According to r2SCAN, SrScAlO4 (Pnma, no. 62) has an electronic permittivity by r2SCAN of 3.21.

At the an independent-particle absorption spectrum (r²SCAN+rVV10, shifted to HSE06's gap) level, Na2MgIn2S5 (R3m, no. 160) (gap: HSE06, wavelength: 589, thickness: 500) shows a theoretical height of the onset of absorption above the band gap of 1.53 eV, a refractive index at 589 nm of 2.46 and a birefringence at 589 nm of 0.035.

At the r²SCAN+U level, Sr2AgFeO5 (Ima2, no. 46) shows a theoretical band gap of 0.00 eV.

According to HSE06, Na4Li11Nb5O20 (P2/c) has a theoretical band gap of 5.60 eV.